* beta-silicon nitride, platinum interstitial defect: r²SCAN (remark: the spin is unsure; a lower state may be missing) number of unpaired electrons in the +1 charge state 1, number of unpaired electrons in the 0 charge state 0.0, number of unpaired electrons in the -2 charge state 0.0, local magnetic moment on the Pt atom in charge state +1, within its PAW sphere 0.68 μ_B
* zincblende aluminum antimonide, tantalum interstitial defect: r2SCAN+rVV10 (remark: the spin is unsure; a lower state may be missing) number of unpaired electrons in the +2 charge state 3, number of unpaired electrons in the +1 charge state 2, number of unpaired electrons in the 0 charge state 1, number of unpaired electrons in the -1 charge state 0.0, local magnetic moment on the Ta atom in charge state +2, within its PAW sphere 1.48 μ_B, local magnetic moment on the Ta atom in charge state +1, within its PAW sphere 0.98 μ_B
* HfO2 in Pca21, B on Hf's site: r²SCAN number of unpaired electrons in the +3 charge state 0.0, number of unpaired electrons in the +2 charge state 1, number of unpaired electrons in the +1 charge state 0.0, number of unpaired electrons in the 0 charge state 1, number of unpaired electrons in the -1 charge state 0.0, local magnetic moment on the B atom in charge state +2, within its PAW sphere -0.01 μ_B
* MgO in Fm-3m, interstitial N: r²SCAN (remark: the spin is unsure; a lower state may be missing) number of unpaired electrons in the +3 charge state 0.0, number of unpaired electrons in the +1 charge state 2, number of unpaired electrons in the 0 charge state 1, number of unpaired electrons in the -1 charge state 0.0, local magnetic moment on the N atom in charge state +1, within its PAW sphere 0.85 μ_B, local magnetic moment on the N atom in charge state 0, within its PAW sphere 0.45 μ_B
* Cu2O in Pn-3m, Ti on Cu's site: r²SCAN (remark: the spin is unsure) number of unpaired electrons in the +2 charge state 1, local magnetic moment on the Ti atom in charge state +2, within its PAW sphere 0.57 μ_B
* Zn2SnO4 in P4122, Bi on Sn's site: r²SCAN number of unpaired electrons in the +1 charge state 0.0, number of unpaired electrons in the 0 charge state 1, number of unpaired electrons in the -1 charge state 0.0, local magnetic moment on the Bi atom in charge state 0, within its PAW sphere 0.12 μ_B
* YAl₃N₄ in Cm, tantalum on the yttrium site, atomically ordered alloy: r²SCAN (remark: the spin is unsure) number of unpaired electrons in the +2 charge state 0.0, number of unpaired electrons in the +1 charge state 1, number of unpaired electrons in the 0 charge state 0.0
* alpha-AlF3 in R-3c, S on F's site: r²SCAN number of unpaired electrons in the -1 charge state 0.0
* 3C-silicon carbide in F4̄3m, chlorine interstitial defect: r²SCAN (remark: the spin is unsure; a lower state may be missing) number of unpaired electrons in the +1 charge state 0.0, number of unpaired electrons in the 0 charge state 1, local magnetic moment on the Cl atom in charge state 0, within its PAW sphere 0.01 μ_B
* zinc-blende BP in F-43m, interstitial H: r²SCAN number of unpaired electrons in the +1 charge state 0.0, number of unpaired electrons in the 0 charge state 1, number of unpaired electrons in the -1 charge state 0.0
* 3C-gallium phosphide, carbon on the gallium site: r²SCAN number of unpaired electrons in the +1 charge state 0.0, number of unpaired electrons in the 0 charge state 1, number of unpaired electrons in the -1 charge state 0.0, number of unpaired electrons in the -2 charge state 1, local magnetic moment on the C atom in charge state 0, within its PAW sphere 0.31 μ_B, local magnetic moment on the C atom in charge state -2, within its PAW sphere 0.13 μ_B
* c-boron nitride, tungsten on the boron site: r²SCAN (remark: the spin is unsure) number of unpaired electrons in the +3 charge state 0.0, number of unpaired electrons in the +2 charge state 1, number of unpaired electrons in the +1 charge state 2, number of unpaired electrons in the 0 charge state 1, local magnetic moment on the W atom in charge state +2, within its PAW sphere 0.83 μ_B, local magnetic moment on the W atom in charge state +1, within its PAW sphere 1.65 μ_B